Computed values

Rb5NaSe3 (space group Amm2) (gap: G0W0, wavelength: 589, thickness: 500) was studied in an independent-particle absorption spectrum (r2SCAN+rVV10, shifted to G0W0's gap), where its calculated energy of the absorption threshold above the fundamental gap equals 0.10 eV, its polarization-dependent absorption edge shift equals 0.18 eV, its absorption coefficient at 589 nm equals 0.00 per μm, its theoretical maximum solar cell efficiency for a film 500 nm thick equals 0.6 %, its refractive index at a wavelength of 589 nm equals 1.90 and its birefringence at 589 nm equals 0.019.
Within an independent-particle absorption spectrum (r2SCAN, shifted to HSE06's gap), Na5LiSb2 (space group P-6m2) (gap: HSE06, wavelength: 808, thickness: 500) is found to have a calculated energy of the absorption threshold above the fundamental gap of 0.11 eV, a refractive index at a wavelength of 808 nm of 3.06 and a birefringence at 808 nm of 0.168.